Simulation summary

[HSE] an O vacancy with added NH near the interface of amorphous HfO2 on amorphous In2O3, 1.3 Å into the amorphous In2O3 from interface 1 (remark: one site in one model; one charge is only metastable; the glass itself may hold the carrier; its depth differs with its charge; this method missed its lab check): E_t − E_v (+2/+1), a-In2O3 = 2.20 eV